orthorhombic Fe4 Ga1 Ge1 Mn2 (Amm2, #38) / optB88-vdW (remark: doubtful: it includes the strain energy of another functional's geometry) / energy of mixing from Mn6GeGa and Fe6GeGa in the Amm2 structure: -3.072 meV/atom